Simulation summary

- the reaction Rh(EtCp)(cod)* → Rh(EtCp)* + cod* on Rh(211) precovered with 7.9 NH per nm², 1.78 nm² cell, cod: 1,5-cyclooctadiene: r2SCAN+rVV10//rev-vdW-DF2 (remark: the same calculation in rev-vdW-DF2 missed its lab check on clean surfaces' barriers; the energy of spin polarization is rev-vdW-DF2's; the clean surface was searched harder than the layer; DFT didn't follow the whole path; the slab's lower magnetic state isn't used; it binds differently on the clean surface; the clean surface's value is doubtful) ΔE_TS relative to the clean surface (gas-phase reference for both) 4.01 eV